Fm-3m ZrO2(110) on P21/c TaON(100) by r2SCAN+rVV10 => ideal work of separation 1.54 J m-2, shortest interfacial contact distance 1.83 Å, interface dipole (ID) -0.68 eV
amorphous zirconia with a crystalline WZrC2 overlayer, with 4.5 O/nm² at the interface by r2SCAN (remark: a learned potential made the glass; this method failed its lab check) => metal gate effective work function 3.829 eV
Nb3Pb/diamond(110) interface by r2SCAN with HSE06 band edges (remark: this method failed its lab check) => n-type barrier height 4.29 eV, p-type barrier height 1.01 eV
Hf2Ni/6H-SiC(000-1) interface by r2SCAN with HSE06 band edges (remark: this method failed its lab check) => n-type barrier height 1.56 eV, p-type barrier height 1.35 eV
gallium nitride/amorphous Zr0.6Al0.4O1.1N0.47 interface by r2SCAN (remark: a learned potential made the glass) => insulator mass density ρ 4.588 g cm⁻³, optical permittivity of the dielectric 4.735
chromium monoboride/Ga2AsP(001) interface by r2SCAN with HSE06 band edges (remark: this method failed its lab check) => n-type barrier height 1.20 eV, p-type barrier height 0.61 eV
film of ruthenium aluminide (110) on polar orthorhombic hafnia-type hafnium oxide (210) by r2SCAN+rVV10 (remark: this method failed a lab check: a work of adhesion's change between two substrates) => ideal work of separation 1.51 J m-2, work of adhesion (capped at twice the metal surface energy) 1.51 J m-2, contact angle θ 116 degrees
ScRh/AlGaN2(000-1) interface by r2SCAN with HSE06 band edges (remark: this method failed its lab check) => n-type barrier height 1.79 eV, p-type barrier height 2.39 eV
amorphous hafnium oxide with a crystalline MoTaN2 overlayer, with 2 O/nm² at the interface by r2SCAN with HSE06 band edges (remark: a learned potential made the glass; doubtful) => p-type barrier height 4.116 eV
1L molybdenum ditelluride on a nickel(111) electrode by r2SCAN+rVV10 => unrelaxed work of adhesion 1.332 J m-2, interface distance d 2.387 Å, contact work function 5.011 eV, vacuum-level shift ΔE_vac upon sheet adsorption -0.683 eV
tetragonal CdZnTe2(001) [zincblende (100)] on top of tetragonal cadmium tin arsenide (100), lattice match 3 by r2SCAN+rVV10 with dielectric-dependent hybrid r2SCAN band edges (remark: not checked against measurements) => VBM of CdZnTe2 relative to CdSnAs2 -0.09 eV, CBM of CdZnTe2 relative to CdSnAs2 1.53 eV
cubic cesium hexafluorogermanate (111) covered by B2 HoMg(111) by r2SCAN+rVV10 => shortest interfacial contact distance 2.34 Å, interface dipole (ID) 2.04 eV
α-MoB(001) on rhombohedral SrNiF6(11-20) by r2SCAN+rVV10 with HSE06 band edges (remark: this method failed a lab check: a barrier's change between two metals on one substrate) => n-type barrier height 0.53 eV, p-type barrier height 3.30 eV
a-SiO2/largely crystalline HfO2 stack with a dipole layer of 50% Ba/50% Bi oxide by r2SCAN (remark: a learned potential made the glass) => threshold voltage shift ΔV_th -1.156 V, thickness gain 3.132 Å, excess energy per cation over the crystalline oxide -0.973 eV
largely disordered Al3Mg on amorphous ZrO2 with 7 O/nm² between them by r2SCAN with HSE06 band edges (remark: a learned potential made the glass; doubtful) => p-type barrier height 4.499 eV
pyrite-type ruthenium ditelluride (100) on top of cubic potassium bromide (100) by r2SCAN+rVV10 with HSE06 band edges => VBM of RuTe2 relative to KBr 1.56 eV, CBM of RuTe2 relative to KBr -3.26 eV
4H-SiC/amorphous ZrN0.19O1.71 interface by r2SCAN (remark: a learned potential made the glass) => insulator mass density ρ 5.186 g cm⁻³, optical permittivity of the dielectric 4.748
4H-SiC/amorphous Pr0.6La0.4O1.09N0.27 interface by dielectric-dependent PBE0 (remark: a learned potential made the glass; 4f levels left out) => theoretical electronic band gap of the insulating layer 3.316 eV
silicon(001) covered by epitaxial strontium titanate, with 6 added O atoms by r2SCAN+rVV10 (remark: not checked against measurements) => ion-clamped dielectric constant of the film perpendicular to its plane 5.51
indium phosphide/amorphous Si0.9Al0.1O1.67N0.19 interface by r2SCAN with hybrid band edges (remark: a learned potential made the glass; this method failed its lab check) => CBM of Si0.9Al0.1O1.67N0.19 relative to InP 4.374 eV, VBM of InP relative to Si0.9Al0.1O1.67N0.19 2.39 eV
chalcopyrite magnesium germanium phosphide (101) covered by rhombohedral PdCoO2(01-12) by r2SCAN+rVV10 => shortest interfacial contact distance 2.00 Å, interface dipole (ID) 0.54 eV
Ta2Ni/6H-SiC(0001) interface by r2SCAN => interfacial energy γ 1.71 J m-2
film of magnesium(0001) on α-silicon nitride-type silicon nitride (10−10) by r2SCAN+rVV10 => interface spacing 1.58 Å
cubic yttrium dodecaboride (100) on tetragonal CuBSe2(101) by r2SCAN+rVV10 with HSE06 band edges (remark: this method failed a lab check: a barrier's change between two metals on one substrate) => n-type barrier height 1.76 eV, p-type barrier height 0.58 eV
barium stannate/potassium niobate interface (substrate: LaScO3(001)) by a dielectric-dependent hybrid with spin–orbit coupling => VBM of BaSnO3 relative to KNbO3 -0.608 eV, theoretical energy gap of BaSnO3 3.431 eV, theoretical energy gap of KNbO3 2.785 eV
NbB on AlP(001) by r2SCAN => interfacial energy γ 1.69 J m-2
amorphous Tm0.7Sc0.3O0.91N0.39 on GaN by r2SCAN with hybrid band edges (remark: a learned potential made the glass; this method failed a lab check: barrier for electrons; 4f levels left out) => CBM of Tm0.7Sc0.3O0.91N0.39 relative to GaN 1.218 eV
P-3m1 Ta2C(01-11) on Fm-3m CaSe(100) by r2SCAN+rVV10 with HSE06 band edges (remark: this method failed a lab check: a barrier's change between two metals on one substrate) => n-type barrier height 0.37 eV, p-type barrier height 2.48 eV
monoclinic hafnium oxide (11-1) covered by cubic indium antimonide (100) by r2SCAN+rVV10 => ideal work of separation 0.54 J m-2, shortest interfacial contact distance 2.26 Å, interface dipole (ID) 0.49 eV
β-Zr2N2S(0001) covered by rhombohedral Ba2NF(0001) by r2SCAN+rVV10 => ideal work of separation 0.89 J m-2, shortest interfacial contact distance 2.08 Å, interface dipole (ID) -2.00 eV
orthorhombic perovskite sodium magnesium fluoride (010) covered by monoclinic ScAl3N4(010) [wurtzite (11-20)] by r2SCAN+rVV10 => ideal work of separation 1.89 J m-2, shortest interfacial contact distance 1.89 Å, interface dipole (ID) 0.49 eV
Ga0.875Al0.125N/Al0.9375In0.0625N interface (substrate: AlN(0001)) by HSE06 with spin–orbit coupling => CBM of Al0.9375In0.0625N relative to Ga0.875Al0.125N 0.811 eV, theoretical energy gap of Ga0.875Al0.125N 3.584 eV, theoretical energy gap of Al0.9375In0.0625N 4.974 eV